DFT results

| Formula | Case | Method | Remark | Result |
|---|---|---|---|---|
| elementary step CH$_3$CHC* + * → CH$_2$CHC* + H* on θ-CuAl$_2$(001) with Al termination | - | r²SCAN+rVV10//rev-vdW-DF2 | not checked against measurements | Δ$_r$E for separately adsorbed species 0.33 eV |
| bare α-Al2O3(0001) | reaction Al* + 3 CF3COOH(g) → Al vacancy holding 3 H + Al(CF3COO)3(g) at a top Al atom (originally bonded to 3 O), 1.37 nm² cell | RPBE//r²SCAN+rVV10 | r2SCAN+rVV10 missed its lab check on which materials etch | overall energy of reaction per atom etched -1.38 eV |